Within r²SCAN+rVV10, monoclinic InKRb₂Br₆ in P2₁/c is found to have a number of electrons in occupied 4p states per Rb atom of 6.0, a band center ε_4p − E_VBM of occupied Rb states of -8.84 eV, a number of electrons in occupied 3p states per K atom of 6.0, a band center ε_3p − E_VBM of occupied K states of -11.68 eV, a number of electrons in occupied 5s states per In atom of 0.9 and a band center ε_5s − E_VBM of occupied In states of -5.22 eV.
La2WO6 in Pmn21 was studied in DFT (r2SCAN), where its number of electrons in occupied 2p states per O atom equals 4.8 and its band center ε_2p − E_VBM of occupied O states equals -2.07 eV.
Within DFT (r2SCAN), orthorhombic TiHf₃Ba₄O₁₂ in Amm2 is found to have a number of electrons in occupied 5p states per Ba atom of 5.9, a band center ε_5p − E_VBM of occupied Ba states of -10.48 eV, a number of electrons in occupied 5d states per Hf atom of 1.8, a band center ε_5d − E_VBM of occupied Hf states of -2.80 eV, a number of electrons in occupied 3d states per Ti atom of 2.0 and a band center ε_3d − E_VBM of occupied Ti states of -2.68 eV.
orthorhombic NbZrSi₂ in Pmc2₁ was studied in DFT (r2SCAN), where its number of electrons in occupied 4d states per Zr atom equals 3.3, its mean energy of the filled zirconium 4d states measured from the Fermi level equals -2.88 eV, its number of electrons in occupied 4d states per Nb atom equals 4.5, its mean energy of the filled niobium 4d states measured from the Fermi level equals -2.72 eV, its number of electrons in occupied 3p states per Si atom equals 2.8 and its mean energy of the filled silicon 3p states measured from the Fermi level equals -4.29 eV.